{"compound": "Al", "space_group": "Fm3̄m, no. 225", "system": "Ru on one Al site paired with F displaced from the center of a second, vacant Al site, 108-site supercell, pair separation 4.46 Å, lattice-site separation 4.88 Å, 1 common host neighbor, F coordinated by 3 Al", "method": "r²SCAN", "shortest F-Al interatomic distance [angstrom]": 1.93, "F off-site displacement [angstrom]": 1.56}
{"compound": "AlNi₃", "space_group": "Pm3̄m, no. 221", "system": "F interstitial migration, highest saddle point along the three-dimensional migration path, F adjacent to 2 Al and 4 Ni", "method": "r²SCAN", "remark": "run without spin, though r2SCAN would give the crystal moments", "shortest F-Al interatomic distance [angstrom]": 1.96, "shortest F-Ni interatomic distance [angstrom]": 2.02, "d(F–nearest ideal Ni site) [angstrom]": 1.76, "jump length λ of the fluorine atom [angstrom]": 0.87}
{"compound": "interstitial F at the Σ7 (321)[-111] symmetric tilt grain boundary in CsCl-type NiAl", "system": "3.26 solutes per nm² of boundary", "method": "r²SCAN", "remark": "the solute changed the boundary's structure", "d_min(F-Al) [angstrom]": 1.84, "Q_Bader of solute F [e]": -1.02, "normal expansion relative to the clean grain boundary [angstrom]": 0.49}
{"compound": "Al₃Ru₂", "space_group": "I4/mmm, no. 139", "system": "F interstitial migration, highest-energy transition state of (001) in-plane migration, F neighboring 2 Al", "method": "r²SCAN", "shortest F-Al interatomic distance [angstrom]": 1.72, "d(F–nearest ideal Al site) [angstrom]": 1.35, "jump length λ of the fluorine atom [angstrom]": 1.99}